Simulation summary

HSE06 hybrid DFT run on Ti4InSbN2 (#187), neutral In on the Sb site, 32 atoms per supercell, pure elements as reference (remark: doubtful: it includes the strain energy of another functional's geometry) finished: defect formation energy = 0.08 eV
optB86b-vdW run on CuAlGe (#216), neutral Cu on the Al site, 24 atoms per supercell, pure elements as reference (remark: doubtful: it includes the strain energy of another functional's geometry) finished: defect formation energy = 0.39 eV
r2SCAN+D3(BJ) run on NbW2MoS8 (#25), neutral vacant W site (site 1 of 2), 24 atoms per supercell, pure elements as reference finished: defect formation energy = 6.55 eV
optPBE-vdW run on Ti5Rh3 (#193), neutral vacant Rh site, Ti-rich limit, 32-atom supercell finished: defect formation energy = 1.58 eV
r2SCAN+D3(BJ)-ATM run on BaGaSbF (#129), neutral N interstitial, 32 atoms per supercell, pure elements as reference finished: defect formation energy = 0.75 eV
r2SCAN meta-GGA run on In4Ga2P5As (#6), neutral vacant P site (site 5 of 5), 24 atoms per supercell, pure elements as reference finished: defect formation energy = 2.66 eV
SevenNet-0 (machine-learned potential) run on PtPd2Ni5 (Pmm2), neutral Pt vacancy, 32-atom cell, from the pure elements finished: defect formation energy = 1.73 eV
SOGGA run on CaPt2ZnSi (#129), neutral vacant Ca site, 30 atoms per supercell, pure elements as reference (remark: doubtful: it includes the strain energy of another functional's geometry) finished: defect formation energy = 3.69 eV
PET-OMat-S (machine-learned potential) run on Mg4NiAu2 (#166), neutral Au on the Ni site, 28 atoms per supercell, pure elements as reference finished: defect formation energy = -0.81 eV
PBEsol+D3(BJ) run on In2Ga3AlAs6 (#25), neutral In on the Al site, 48 atoms per supercell, pure elements as reference (remark: doubtful: it includes the strain energy of another functional's geometry) finished: defect formation energy = 0.45 eV
SevenNet-0 (machine-learned potential) run on ScIn2AlN4 (#156), neutral vacant Al site, 32 atoms per supercell, pure elements as reference finished: defect formation energy = 7.43 eV
HSE06 hybrid DFT run on Sr2Pt4Al3Si (#21), neutral native Si interstitial, 30 atoms per supercell, pure elements as reference (remark: doubtful: it includes the strain energy of another functional's geometry) finished: defect formation energy = 1.78 eV
r2SCAN meta-GGA run on Cr2Ir9Ni (#123), neutral vacant Cr site, 48 atoms per supercell, pure elements as reference (remark: doubtful) finished: defect formation energy = 3.21 eV
HSE06 hybrid DFT run on MgZnS2 (#122), neutral vacant Zn site, 32 atoms per supercell, pure elements as reference (remark: doubtful: it includes the strain energy of another functional's geometry) finished: defect formation energy = 5.37 eV
HSE06 hybrid DFT run on IrInO4 (#13), neutral vacant In site, 24 atoms per supercell, pure elements as reference (remark: doubtful: it includes the strain energy of another functional's geometry) finished: defect formation energy = 6.10 eV
r2SCAN+D3(BJ) run on RbK2Bi (#225), neutral vacant Rb site, 32 atoms per supercell, pure elements as reference finished: defect formation energy = 0.91 eV
r2SCAN meta-GGA run on Y6Al2N (Fm-3m), neutral N vacancy, 36-atom cell, from the pure elements finished: defect formation energy = 4.34 eV
r2SCAN meta-GGA run on La6RhZn2 (#189), neutral vacant Zn site, 27 atoms per supercell, pure elements as reference finished: defect formation energy = 1.12 eV
MACE-MPA-0+D3(BJ) (machine-learned potential) run on InGa7Te2Se6 (#1), neutral Se on the Te site (next to 1 Ga and 2 In), 32 atoms per supercell, pure elements as reference finished: defect formation energy = -0.66 eV
GGA-PBEsol run on Ta4Rh3 (#191), neutral Ta on the Rh site, Ta-rich limit, 28-atom supercell finished: defect formation energy = 0.37 eV
r2SCAN meta-GGA run on Ti8C2N3 (#12), neutral vacant N site (site 2 of 2), 26 atoms per supercell, pure elements as reference finished: defect formation energy = 4.87 eV
HSE06 hybrid DFT run on HfSe3 (hafnium triselenide), neutral vacant Se site (4-fold site) in a sheet, Hf-rich limit, 32-atom supercell (remark: doubtful: it includes the strain energy of another functional's geometry) finished: defect formation energy = 1.63 eV
PET-OMAD-S (machine-learned potential) run on CaPd3Ge2 (#194), neutral vacant Pd site (7-fold site), 36 atoms per supercell, pure elements as reference finished: defect formation energy = 1.32 eV
r2SCAN meta-GGA run on GaBNP, neutral N vacancy in a sheet, 32-atom cell, from the pure elements (remark: doubtful: it includes the strain energy of another functional's geometry) finished: defect formation energy = 3.71 eV